Computed values

Crystal	Case	Method	Shortest distance from the molecule's Hf to an inhibitor's H [Å]	Height of the precursor's Hf above the undisturbed layer's top heavy atom [Å]	Net Bader charge of the adsorbed molecule [e]
wurtzite CoO(0001) with 5.7 bridging OH per nm² (a model of native cobalt oxide)	tetrakis(dimethylamido)hafnium adsorbed on a full inhibitor layer of ethanol (bound by EtOH + OH* → C2H5O* + H2O; 5.7 per nm²), 1.40 nm² cell	r2SCAN+rVV10	3.42	3.4	0.01